First-principles data

Within RPBE on r2SCAN geometries, a single interstitial Be atom in a-Ta$_4$N$_5$ (largest interstitial voids as initial sites, relaxed, arithmetic mean over sites) (remark: not checked against measurements; a learned potential made the glass; an estimate, as the glass settled further at some sites) is found to have a solution energy relative to bulk Be of -0.24 eV. Within optB86b-vdW on r2SCAN geometries, iridium in an interstitial position (Ir$_{i}$) in hexagonal TaN (tantalum(III) nitride) (P$\bar{6}$2m) (remark: not checked against measurements; may not be converged with the cell's size) is found to have a solution energy of Ir relative to bulk Ir of 7.64 eV. Substitutional cadmium on the aluminum site (CdAl) in tetragonal TiAl$_3$ (titanium trialuminide) (I4/mmm) (lowest of the nonequivalent sites, elemental-reference or zero-vacancy-energy bounds for the rich limits, equilibrium with other compounds disregarded) was studied in optB86b-vdW on r2SCAN geometries (remark: not checked against measurements), where its dissolution energy of Cd from bulk Cd (Ti-rich) equals 0.53 eV and its dissolution energy of Cd from bulk Cd (Al-rich) equals 1.07 eV. The V_Ni–I complex in cubic Ni$_3$Si (trinickel silicide) (Pm$\bar{3}$m) (I coordinated by 11 Ni and 1 Si, one Si displaced from its site onto the Ni sublattice, vacancy formation energy included, I from HI with H$_2$ as by-product, removed Ni referenced to elemental Ni) was studied in r2SCAN+rVV10 on rescaled r2SCAN geometries (remark: not checked against measurements), where its energy of solution ΔE$_{sol}$ (ZPE not included) equals 4.93 eV and its dissolution energy with r2SCAN zero-point correction equals 4.95 eV.